Calculated properties

compound & space group & functional & formation enthalpy [eV per atom] & measured \\
\hline
PrPtIn & P-62m & r2SCAN & -1.07 & - \\
Li2BaSnTe4 & I-42m & LDA & -0.90 & - \\
AuInO2 & P63/mmc & r2SCAN & -1.17 & - \\
As1 Cs1 O6 Te1 & P312, no. 149 & r2SCAN & -1.40 & - \\
Ca1 Li8 Zn4 & I4/mmm, no. 139 & r2SCAN & -0.13 & - \\
Mo1 N2 Ti1 & P6$_3$/mmc, no. 194 & HSE06 & -0.89 & - \\
Al2 Ge2 Y1 & P-3m1, no. 164 & r2SCAN & -0.49 & - \\
Nb3Te2 & I4/mmm & r2SCAN & -0.41 & - \\
O5 Sc2 Ti1 & Cmc2$_1$, no. 36 & HSE06 & -3.55 & - \\
Ag1 P1 Se1 & Pnma, no. 62 & r²SCAN+rVV10 & -0.06 & - \\
wurtzite-stannite Cu$_2$CdGeS$_4$ & Pmn2$_1$, no. 31 & r²SCANh & -0.56 & - \\
Ag6 Cl12 Os1 & R-3, no. 148 & r²SCAN+rVV10 & -0.67 & - \\
V2RuGe & F-43m & r2SCAN & -0.38 & - \\
Cu13 Ni3 & C2/m, no. 12 & r2SCAN & 0.01 & - \\
C2 Ho2 Te1 & C2/c, no. 15 & HSE06 & -0.83 & - \\
Nb5 Rh1 & C2/m, no. 12 & r2SCAN & -0.16 & - \\
O4 Ru1 Sb1 & I4$_1$md, no. 109 & r2SCAN & -1.35 & - \\
Ba2 Ge2 Te5 & Pna2$_1$, no. 33 & r²SCAN+rVV10 & -1.03 & - \\
P3 S1 Y4 & I4/mmm, no. 139 & r²SCAN+rVV10 & -2.06 & - \\
Al1 Cd1 In1 Se4 & I-4, no. 82 & r²SCAN+rVV10 & -0.83 & - \\
cubic RuSe$_2$ & - & r2SCAN & -0.52 & formation enthalpy -161.5 kJ/mol (pyrite type, 298 K) \\
In1 Y2 & P6$_3$/mmc, no. 194 & r²SCAN+rVV10 & -0.51 & - \\
Dy1 S3 Sc1 & Pnma, no. 62 & r2SCAN & -2.30 & - \\
Suzuki phase Na$_6$CdCl$_8$ & - & HSE06 & -1.81 & - \\